First-principles data

compound & system & functional & remark & energy change from the bare film (per O replaced by 2 F, taking up HF and giving off H2O, negative if favorable) [eV] \\
\hline
unsupported 8-cation-layer (011) slab cleaved from ferroelectric o-ZrO$_{2}$ (Pca21) & polar axis [001], F-substituted surfaces, 2 O per 38 Å² on each face exchanged for 2 F apiece & LDA on r²SCAN+rVV10 geometries & not checked against measurements; includes the effect of the field from its faces' net charge; the bare film is only metastable; it may have no barrier to the lower form; only metastable & -2.434 \\